DFT results

Al-Hf divacancy in Al3Hf (I4/mmm) (D022 structure) was studied in r2SCAN meta-GGA (remark: this method missed its lab check on diffusion in compounds), where its effective energy of formation of the defect at 300 °C, stoichiometric crystal equals 3.94 eV.
H at an interstitial site in amorphous InGaZnO$_{4}$ formed by cooling at 270 K/ps (mean over O sites bonded to 1 Ga + 3 Zn) was studied in r2SCAN meta-GGA (remark: a learned potential made the glass; not checked against measurements), where its ΔE relative to the O-site average, q = +1 equals -0.10 eV.
Within r2SCAN meta-GGA, an O atom (bonded to 4 In; 3.83 Å from the defect) at interstitial H (charge -1; as H on metal; nearest metals In at 1.7 Å, Ga at 2.9 Å, In at 3.0 Å, In at 3.4 Å and In at 3.4 Å) in non-crystalline In–Ga–Zn oxide with [In]:[Ga]:[Zn] = 3:1:2 (remark: such values missed their lab check; a learned potential made the glass; usually not the lowest form at this charge) is found to have a NQCC C_Q for ¹⁷O of 2.56 MHz and an electric-field-gradient (EFG) asymmetry η of 0.56.
Within ωB97M-V//ωB97X-D3(BJ), gaseous OtBu (name: tert-butoxyl radical) is found to have an AEA of 1.78 eV.
Within r²SCAN-D4//PBE0-D3(BJ), the gas-phase reaction CH2CHCHCCCH2 → CH2CHCCCCH + H2 (remark: not checked against measurements) is found to have a molar enthalpy of reaction at 298 K of 161.8 kJ mol⁻¹.
The reaction Ru(EtCp)2 → C14H17Ru* + H* (dissociative adsorption) on bare Ru(0001) facet (1.01 nm² cell) was studied in r²SCAN+rVV10 (remark: not checked against measurements), where its binding energy before reaction (negative if bound) equals -1.80 eV, its ΔE$_{rxn}$ from the separated reactants to the product equals -1.73 eV and its energy change from the separated reactants to the product, at the best site located equals -1.80 eV.
gaseous MoCl2(NH2) (name: amidodichloromolybdenum) was studied in ωB97M-V//ωB97X-D3(BJ) (remark: not checked against measurements), where its IE_v equals 8.70 eV, its IE_ad equals 8.34 eV, its EA_v equals 1.04 eV, its AEA equals 1.56 eV and its vertical electron detachment energy of the anion equals 2.71 eV.
an m-Hf$_{0.5}$Zr$_{0.5}$O$_{2}$ (010) slab in vacuum (P21/c, 6 cation layers) (Hf and Zr in alternate planes, with 2 HF taken up on each face per 27 Å² cell) was studied in HSE06 on r²SCAN+rVV10 geometries (remark: not checked against measurements), where its specific surface energy (mean of both faces, relative to the crystal and free HF at 0 K) equals -0.84 J/m^2, its energy with respect to the bulk monoclinic (P21/c) phase and isolated HF at 0 K equals -231.5 meV per cation and its reaction energy per HF taken up by the bare film (negative if exothermic) equals -1.818 eV.
The removal of one surface atom as ZrCl4(g) on initially bare m-ZrO$_{2}$(-111) after substitution of 1.5 O/nm² by 2 Cl per O removed (1.33 nm² cell) was studied in HSE06//r²SCAN+rVV10 (remark: not checked against measurements; an upper bound), where its energy of removal at the most favourable site found, using surface ligands where any are needed equals 7.08 eV.
The point defect $\mathrm{Cl_{i}}$ in IrAl (Pm-3m) (under 1 bar each of HCl and H2, if no compound forms) was studied in PBEsol on rescaled r²SCAN geometries (remark: not checked against measurements; the real crystal is probably full of vacancies, unlike this ideal one; the small cell strains the interstitial, raising its energy), where its log10 of the equilibrium concentration of dissolved Cl in atoms per host atom at 100 °C equals -123.0, its log10 of the equilibrium concentration of dissolved Cl in atoms per host atom at 400 °C equals -70.3 and its log10 of the equilibrium concentration of dissolved Cl in atoms per host atom at 800 °C equals -45.8.
Within r2SCAN meta-GGA, the (42-61) twin boundary in WC-type MoP (remark: not checked against measurements) is found to have a W$_{sep}$ (work of separation) of 3.20 J/m^2.
Pca2₁ ZrO$_{2}$ with 6.25% Ba on cation sites, compensated by vacancies on 3.12% of O sites ((111) film at 0% biaxial strain, one quasi-random Zr30Ba2O62 cell) was studied in r²SCAN+rVV10, where its effective coordination number of Ba equals 6.8, its mean bond length around Ba equals 2.611 Å, its effective coordination number of Zr equals 6.5, its mean bond length around Zr equals 2.139 Å, its effective coordination number of O equals 3.2 and its mean bond length around O equals 2.140 Å.
Within rev-vdW-DF2, outward S diffusion at Rh(111) (1.8 S atoms/nm², from its most stable site 2.15 to 4.3 Å deep to that up to 2.15 Å deep) (remark: not checked against measurements; rough, as the saddle is mainly a motion of other atoms; the saddle leads to a state with a displaced host atom) is found to have a barrier zero-point correction ΔZPE of -0.04 eV and a pre-exponential factor k$_{0}$ of the rate coefficient at 300 °C of 1.1e+13 s⁻¹.
Within r²SCAN with HSE06 band edges, the point defect $\mathrm{Na_{Ga}}$ in CuAu-ordered GaAlAs$_{2}$ (an ordered alloy) is found to have a (1-/2-) charge transition level above the VBM of 0.58 eV and a (1-/2-) charge transition level below the CBM of 1.27 eV.
Within harmonic transition-state theory on optB88-vdW//rev-vdW-DF2, the dissociation of adsorbed AlH(CH$_{3}$)Cl into adsorbed Al(CH$_{3}$)Cl and H on the Al/Co-terminated CoAl(110) surface (remark: the same calculation in rev-vdW-DF2 missed its lab check on barriers) is found to have a log10 of the reverse rate coefficient in s⁻¹ per surface site at 300 °C, for unit coverages of the reacting species of 11.6 and a log10 of the fraction of gas-phase collisions with the surface that lead to reaction at 300 °C of 0.0.
Within harmonic transition-state theory on RPBE//rev-vdW-DF2, the reaction Ta(N(CH3)2)(NH)* → Ta(N(CH3)2)N* + H* on N-terminated ε-TaN(10-11) is found to have a base-10 logarithm of the forward reaction rate constant in s⁻¹ at 200 °C of 10.7, a base-10 logarithm of the forward reaction rate constant in s⁻¹ at 300 °C of 11.3, a base-10 logarithm of the forward reaction rate constant in s⁻¹ at 400 °C of 11.7 and a log10 of the reverse rate coefficient in s⁻¹ per surface site at 300 °C, for unit coverages of the reacting species of 0.7.